When MgCdO2 [Cm] is calculated with DFT-r2SCAN, the elastic stiffness C44 is 41.4 GPa, the elastic stiffness C55 is 36.4 GPa, the elastic stiffness C66 is 21.4 GPa, the elastic stiffness C15 is 3.7 GPa, the elastic stiffness C25 is 13.3 GPa and the elastic stiffness C35 is -23.6 GPa.
We ran HSE06 + spin-orbit coupling on electrons in Ga3AlO6 [P-1] and found that its peak thermoelectric power factor per relaxation time at 300 K is 2.3 ×10¹⁰ W/(m K² s), its peak thermoelectric power factor per relaxation time at 600 K is 6.4 ×10¹⁰ W/(m K² s) and its peak thermoelectric power factor per relaxation time at 900 K is 12 ×10¹⁰ W/(m K² s).
When Al 2p core electrons in D022 NbAl3 [I4/mmm] (reference: aluminium, in space group 225) is calculated with DFT-r2SCAN, the binding energy relative to the Fermi level is 72.39 eV, the ΔBE is -0.31 eV, the initial-state contribution to the binding energy shift is -0.69 eV and the screening contribution to ΔEB is 0.38 eV.
We ran DFT-r2SCAN on Ba4InSbO8 [Cmmm] and found that its strongest IR peak position is 353 1/cm, its band strength A of the most intense IR absorption is 1546 km/mol, its total infrared absorption intensity is 9816 km/mol and its highest infrared-active longitudinal optical mode frequency is 678 1/cm.
When NaCl-type ErSb is calculated with r2SCAN + spin-orbit coupling (remark: The undoped crystal's own electrons and holes change the coefficient by 10 μV/K or more up to 10²¹ per cm³ at 300 K, up to 10²¹ at 600 K and up to 10²¹ at 900 K, and the second set's often at heavier doping and lower temperature too. Those values, of which some even have their sign reversed, hang on the overlap, and on giving electrons and holes the same relaxation time. r2SCAN can close a real gap. In the DFT code and without spin-orbit coupling, HSE06 gives these bands no gap), the intrinsic carrier concentration at 300 K is 5e+20 cm^-3, the intrinsic carrier concentration at 600 K is 5.2e+20 cm^-3 and the intrinsic carrier concentration at 900 K is 5.4e+20 cm^-3.
We ran HSE06 + spin-orbit coupling on holes in GaH2(BH4) [C2/c] and found that its 300 K Seebeck coefficient when doped to 1e+18 carriers per cubic centimeter is 598 μV/K, its 300 K Seebeck coefficient when doped to 1e+19 carriers per cubic centimeter is 400 μV/K, its 300 K Seebeck coefficient when doped to 1e+20 carriers per cubic centimeter is 212 μV/K and its 300 K Seebeck coefficient when doped to 1e+21 carriers per cubic centimeter is 75 μV/K.
We ran DFT-r2SCAN on A15 W (at T = 600 K) and found that its cubic anharmonicity of the forces at classical thermal amplitudes as a percentage of the harmonic term is 12, its percentage share of four-phonon interactions in the scattering of heat-conducting phonons is 11 and its percentage of lattice thermal conductivity from wave-like tunnelling is 2.
When hole carriers in Sr3ScIrO6 [R-3c] is calculated with r2SCAN + spin-orbit coupling (remark: The holes are so heavy that they may hop rather than move in bands, which the calculation assumes), the peak thermoelectric power factor per relaxation time at 300 K is 8.6 ×10¹⁰ W/(m K² s), the peak thermoelectric power factor per relaxation time at 600 K is 7.0 ×10¹⁰ W/(m K² s) and the peak thermoelectric power factor per relaxation time at 900 K is 5.5 ×10¹⁰ W/(m K² s).
We ran DFT-r2SCAN on Zr4GaC2 [Cmcm] and found that its a-axis plasma energy is 4.4 eV, its plasma frequency along the b axis is 3.0 eV and its plasma frequency ωp along c is 2.5 eV.
When LiGe2N3 [Cmc21] is calculated with DFT-r2SCAN, the highest electromechanical coupling k² in the thickness-shear mode is 1.8 %, the max. e31,f (clamped film) is 0.52 C/m² and the energy-harvesting figure of merit FOM_max is 3.3 GPa.
We ran DFT-HSE06 on LaMgCuP2 [P3m1] and found that its electronic contribution to the dielectric constant is 10.9, its refractive index n is 3.30, its birefringence magnitude is 0.050, its reflectance R (hν < Eg) is 0.287 and its clamped-ion polarisability is 18.9 Å³ per formula unit.
When mobile electrons in soddyite (U2SiO8·2H2O) is calculated with r2SCAN + spin-orbit coupling (remark: The electrons are so heavy that they may hop rather than move in bands, which the calculation assumes), the 900 K Seebeck coefficient when doped to 1e+18 carriers per cubic centimeter is -858 μV/K, the 900 K Seebeck coefficient when doped to 1e+19 carriers per cubic centimeter is -660 μV/K, the 900 K Seebeck coefficient when doped to 1e+20 carriers per cubic centimeter is -461 μV/K and the 900 K Seebeck coefficient when doped to 1e+21 carriers per cubic centimeter is -261 μV/K.
We ran DFT-r2SCAN on BaHfSi3O9 [P-6c2] and found that its minimum silicon–oxygen bond distance d_min is 1.61 angstrom, its minimum hafnium–oxygen bond distance d_min is 2.07 angstrom and its minimum barium–oxygen bond distance d_min is 2.78 angstrom.
When MgMnSbO6 [P-31c] (at T = 600 K) is calculated with r2SCAN+U (remark: metallic, and in good metals electrons carry most of the heat; the lattice part leaves out scattering by electrons, so may be too high), the κL,a is 3.0 W/(m·K), the κL along b is 3.0 W/(m·K) and the κph ∥ c is 2.0 W/(m·K).
When Sr2Ru3O10 [P-1] is calculated with DFT-r2SCAN, the distance to the convex hull is 80 meV/atom, the E_coh is 5.04 eV per atom and the calculated density is 5.33 g/cm3.
We ran DFT-r2SCAN on Na2Ge3P3 [C2/m] (at 300 K) and found that its lattice thermal conductivity is 1.6 W/(m·K), its isotopically pure κph is 1.6 W/(m·K), its phonon thermal conductivity for a grain size of 100 nm is 1.3 W/(m·K), its phononic thermal diffusivity is 0.97 mm²/s, its constant-volume volumetric heat capacity ρc_v is 1.67 MJ/(m³ K) and its heat-capacity-weighted anharmonic linewidth-to-frequency ratio in percent is 3.5.